Computed values

cubic NbZn₆ (Fm3̄m) was studied in r2SCAN, where its calculated density equals 6.84 g/cm³, its cohesive energy (E_coh) equals 2.17 eV per atom and its density of states at the Fermi level equals 0.327 per eV per atom.

trigonal PdAu₂ (P3̄m1) was studied in r2SCAN, where its calculated density equals 16.65 g/cm³, its energy above the lowest-energy combination of other phases equals 41 meV per atom, its cohesive energy (E_coh) equals 3.71 eV per atom and its density of states at the Fermi level equals 0.39 per eV per atom.

Ba3Si2As4 (C2/c) was studied in r2SCAN+rVV10, where its calculated density equals 4.69 g/cm³, its energy above the lowest-energy combination of other phases equals -6 meV per atom and its cohesive energy (E_coh) equals 4.17 eV per atom.

Within r2SCAN, FeSi-type RuGe is found to have a calculated density of 10.08 g/cm³, an energy above the lowest-energy combination of other phases of 8 meV per atom and a cohesive energy (E_coh) of 5.34 eV per atom.